Calculated properties

Task: estimate the HSE06 result for the (100) surface of Ag2HgGeTe4 (space group I-42m) (9.5 Å film).
Answer: calculated bandgap energy 0.70 eV

Q: What does r2SCAN+rVV10 give for NbCr2Se6 (space group C2/m)?
A: The cell length a is 13.40 Å, the lattice constant b is 3.542 Å, the cell length c is 8.423 Å, the density is 5.825 g/cc, the average nearest-neighbor distance is 2.507 Å and the lattice parameter β (conventional cell) is 106.9 degrees.

Task: estimate the HSE06 result for the (110) surface of tetragonal CdSn3Se4 (space group P4/mmm) (slab thickness = 11.8 Å).
Answer: calculated smallest direct gap 1.029 eV

Q: What does PBEsol give for the (001) surface of orthorhombic RuNiSi (space group Pnma) (slab thickness = 10.4 Å)?
A: The surface energy σ is 2.83 J/m^2.

Q: What does HSE06 give for the (010) surface of Ag5Cu (space group Cm) (8.5 Å film) (remark: doubtful: it includes the strain energy of another functional's geometry)?
A: The surface energy σ is 0.95 J/m^2.

Task: estimate the PBEsol result for monoclinic Sr2HfSe4 (space group P21/m).
Answer: average volume per atom 29.4 Å^3/atom

Q: What does r2SCAN-L give for the (001) surface of orthorhombic Mg3Pd3Ga2 (space group Cmcm) (slab thickness = 19.6 Å)?
A: The workfunction is 4.30 eV.

Task: estimate the optB88-vdW result for a neutral vacant Cd site (site 2 of 3) in tetragonal Cd2HgTe3 (space group P-4m2) (24-atom simulation cell).
Answer: calculated HOMO-LUMO energy gap ΔE_HL 0.000 eV

Task: estimate the r2SCAN+SOC result for Zn substituting for Al in TiNi2Al (space group P63/mmc) (1 in 8).
Answer: mean density of states in a window of roughly ±0.4 eV centred on E_F 0.648 states/eV per atom

Q: What does BEEF-vdW give for a neutral Zn-on-Mg antisite (next to 8 Ba and 6 Mg) in Ba4Mg3Zn (space group P4/mmm) (32-atom cell)?
A: The mean density of states in a window of roughly ±0.4 eV centred on E_F is 0.970 states/eV per atom.

Task: estimate the r2SCAN result for a Si atom occupying a Ge lattice site in orthorhombic Cu2GeS3 (space group Imm2) (on 1 of 5 sublattice sites).
Answer: mean density of states in a window of roughly ±0.4 eV centred on E_F 0.109 states/eV per atom

Task: estimate the r2SCAN result for the (11-20) surface of hexagonal Mn3N (space group P-6m2) (slab thickness = 3.8 Å) (remark: doubtful).
Answer: magnetic moment per atom 1.33 μ_B/atom

Task: estimate the PBEsol result for an atomically thin sheet of HfSn4SSe9 (remark: doubtful).
Answer: ionization potential (IP) 5.77 eV

Q: What does MS-B86bl give for the (100) surface of monoclinic BaNi3P2 (space group C2/m) (slab thickness = 6.6 Å)?
A: The workfunction is 2.21 eV.

Q: What does vdW-DF2 give for the (101) surface of tetragonal Ba3Mg2Zn (space group P4/mmm) (slab thickness = 11.7 Å) (remark: doubtful: it includes the strain energy of another functional's geometry)?
A: The surface energy σ is 0.44 J/m^2.

Q: What does PBEsol give for orthorhombic Li2SrPH (space group Cmcm)?
A: The polycrystalline transverse sound velocity is 3.484 km s⁻¹ and the Debye temperature from elastic constants is 456.1 K.